First-principles data

A (100) slab of Hf8 N2 O1 (space group C2/m) was studied in r2SCAN+rVV10, where its surface energy equals 2.4 J/m².
magnesium thiogallate (MgGa2S4) (space group Imma) was studied in DFT-r2SCAN, where its formation energy equals -1.0 eV per atom.
Within DFT-HSE06, silver hexafluoroarsenate(V) (AgAsF6) (space group R-3) is found to have a calculated band gap of 4.4 eV.
HgCd4S5 (space group R3m) was studied in DFT-r2SCAN, where its formation energy equals -0.7 eV per atom.